We ran PBEsol+DMFT on a slab model of the (100) surface of Ca1 Fe2 P1 Si1 (ca. 8 Å thick, outermost calcium exchanged for barium) and found that its maximum dynamically screened moment of a d shell in the paramagnetic state is 1.315 μB, its maximum instantaneous local moment of a d shell is 1.989 μB and its quasiparticle mass enhancement is 2.578.